Formula & System & Functional & Breaking Ru-O bond distance at the TS [Å] & Magnitude of the imaginary frequency at the transition state in the rigid-slab approximation [1/cm] & Transition-state net Bader charge of the adsorbate [e] & ΔZPE‡ (forward) [eV] \\
\hline
the reaction RuOF4* → RuF4* + O* on Ru(0001) precovered with 7.9 CO per nm² & 1.02 nm² cell & rev-vdW-DF2 & 2.68 & 44 & -1.74 & -0.01 \\